Benchmark for Tl5Te2I (I4/mcm)

### Formation energy
| source | value | notes |
|---|---|---|
| r²SCAN | -0.48 eV/atom | calculated |
| r2SCAN+rVV10 | -0.456 eV/atom | calculated |
| lab | -301.1 kJ/mol, or -0.3901 eV/atom | formation enthalpy, 298 K, EMF |